DFT results

| compound | space group | system | functional | N(E) within ~0.4 eV of E_F [states/eV per atom] |
|---|---|---|---|---|
| Hf3ZrMn2 | P4/mmm | neutral Hf interstitial, 24-atom cell | PBEsol | 1.075 |
| Ca2Pd2Si | Fdd2 | neutral Pd-on-Ca antisite, 30-atom cell | r²SCAN+SOC | 0.323 |
| orthorhombic Sc3S4 | Cmmm | point defect P(S) (4-fold site), 6.25% P substitution | LAK | 0.240 |
| TaSi2C3 | I-4m2 | - | r²SCAN | 0.376 |